First-principles data

* P21/c monoclinic ZrO2 in which Se occupies 3.12% of the anion sites, stress-free, Zr32O62Se2 cell: r²SCAN+rVV10 mean atomic charge of Zr from Bader analysis 2.66 e, mean atomic charge of O from Bader analysis -1.34 e, mean atomic charge of Se from Bader analysis -1.03 e
* Ga–Sc co-doped polar o-phase Hf0.5Zr0.5O2 (Pca2_1) with Ga on 3.12% and Sc on 3.12% of cation sites, compensated by vacancies on 1.56% of O sites, stress-free, one quasi-random Hf15Zr15GaScO63 cell: r²SCAN+rVV10 mean atomic charge of Zr from Bader analysis 2.68 e